| crystal | case | functional | remark | CQ(¹¹B) [MHz] |
|---|---|---|---|---|
| zinc-blende BN | (Si_B + V_B) complex, charge 0, spin 1, about Cs symmetry, nucleus: B with 4 N at 1.51 to 1.58 Å, 4.1 Å from the atom with the most spin, mean of 2 alike | r2SCAN on HSE06 geometries | the sign means little, as η is near 1 | 0.68 |